Within ωB97M-V//ωB97X-D3(BJ), the gas-phase dissociative electron attachment e⁻ + GeCl3(NEt2) → GeCl3 + NEt2⁻ (remark: not checked against measurements) is found to have a thermodynamic threshold energy at 0 K of 2.36 eV. Within optB88-vdW on rev-vdW-DF2 geometries, an ordered monolayer of the phosphonic acid C11H25O3P (R-PO(OH)2 → RPO3H* + H*, R = undecyl, H* on a surface anion) on bare anatase TiO2(101) slab (remark: this kind of calculation missed its lab check; at one density or more, protons moved, so the layer isn't quite the equation's product) is found to have an energetically most favorable coverage on a per-molecule basis (out of 2.58, 3.45 and 5.17) of 2.58 molecules/nm². Within HSE06, an O dopant on a N site adjacent to a vacant N site (ON–VN) in wurtzite aluminium nitride (charge +1, spin 1/2, about Cs symmetry, nucleus: Al with 3 N at 1.85 to 1.86 Å and 1 O at 1.90 Å, 3.19 Å from the atom with the most spin) (remark: the isotropic part lacks core polarization) is found to have an a_iso(²⁷Al) of 11.5 MHz and a ²⁷Al dipolar hyperfine coupling b (A_∥ = a_iso + 2b) of 1.32 MHz. Within transition-state theory on RPBE with r2SCAN+rVV10's prefactor, the Cu monomer on Mo(110) with a quarter of the first-layer atoms replaced by Au (remark: not checked against measurements; the added element's arrangement is assumed; the prefactor is assumed, and may be tenfold off) is found to have an exchange frequency per pathway with a surface atom at 25 °C of 110000 s⁻¹, an exchange frequency per pathway with a surface atom at 100 °C of 3.2e+06 s⁻¹, an exchange frequency per pathway with a surface atom at 250 °C of 1.5e+08 s⁻¹ and an exchange frequency per pathway with a surface atom at 400 °C of 1.3e+09 s⁻¹.